Simulation summary

trigonal DyK3F6 (P-31m) was studied in r²SCAN, where its ΔE_f equals -3.52 eV per atom.
TlBiTeSe (R-3m) was studied in r2SCAN+rVV10, where its ΔE_f equals -0.42 eV per atom.